DFT results

1. silanol-terminated SiO2(101) in the α-cristobalite structure, αOH = 4.9 OH/nm² (single silanols only), reaction O-WF5* + H2O2 → O-WF4(OOH)* + HF (co-reactant's ligand exchange; following O-H* + WF6 → O-WF5* + HF; the grafted W is bonded to one O of the surface), A = 1.63 nm² per surface cell: transition-state theory on ωB97M-V//r2SCAN+rVV10 (remark: r2SCAN+rVV10 missed its lab check on barriers; a lower path may exist; the products lie above the transition state) log10 of the rate constant of crossing the barrier in s⁻¹ (from the adsorbed state, 300 °C) 2.6, log10 of the rate constant of crossing the barrier in s⁻¹ (from the adsorbed state, 400 °C) 3.8
2. otherwise H-covered Si(001) with a (2×1) reconstruction, reaction C2H5* → H* + C2H4(g) (β-hydride elimination; the group's β H atom goes to the Si atom that bore the alkyl) at the two atoms of one dimer (Si-C2H5 and Si-H), A = 2.36 nm² per surface cell: transition-state theory on RPBE//r2SCAN+rVV10 (remark: not checked against measurements) log10 of the rate constant of crossing the barrier in s⁻¹ (400 °C) -11.0, log10 of the rate constant of crossing the barrier in s⁻¹ (600 °C) -5.4, log10 of the rate constant of crossing the barrier in s⁻¹ (800 °C) -1.8, log10 of the rate constant of crossing the barrier in s⁻¹ (1000 °C) 0.6
3. H-terminated Si(110) (except at the reaction site), reaction Si2H5* + H* → SiH2* + SiH4(g) (elimination from an adsorbed fragment; the group's SiH3 leaves with the other site's H, and its Si atom bonds to that site) at two bonded surface atoms (Ge-Si2H5 and Ge-H), in-plane supercell area of 1.25 nm²: transition-state theory on rev-vdW-DF2//r2SCAN+rVV10 (remark: not checked against measurements; a lower path may exist) log10 of the rate constant of crossing the barrier in s⁻¹ (400 °C) -3.5, log10 of the rate constant of crossing the barrier in s⁻¹ (600 °C) 0.5, log10 of the rate constant of crossing the barrier in s⁻¹ (800 °C) 3.1, log10 of the rate constant of crossing the barrier in s⁻¹ (1000 °C) 4.8